Computed values

Within r²SCAN, ordered Cd0.75Zn0.25O [No. 215] (under biaxial strain of +1% in the (110) plane) is found to have a frequency of the lowest Γ-point optical mode (negative values denote imaginary frequencies) of 75.11 cm^-1. Within r²SCAN, SrPbZnO2ICl [No. 8] is found to have a frequency of the lowest Γ-point optical mode (negative values denote imaginary frequencies) of 54.65 cm^-1.